Within LDA, ZnCo₄Fe₂Si (space group P4/mmm, No. 123) (SL with (m, n) = (1, 1)) is found to have an average volume per atom of 10.5 Å3/atom.
A 2D form of ordered In₀.₅Ga₀.₅Se (bilayer, 180° twist, Se above a hollow site) was studied in rev-vdW-DF2, where its bilayer binding energy equals 0.247 J/m2.